DFT results

CuPdS4V2 [P-3m1] by PBEsol (remark: without LO-TO splitting) -> highest Γ-point phonon frequency 539 cm^-1